Calculated properties

At the r²SCAN level, interstitial H in the near-interface region of the SiO2/GaN(1-100) system (host a-SiO2, depth from interface 2: 3.5 Å, bonded neighbors: 1 O at q = +1, 1 Si at q = -1) (remark: one site in one model; a metastable level in HSE06; the same calculation in HSE06 missed its lab check) shows a (0/-1) charge transition level above the VBM of GaN of 0.81 eV.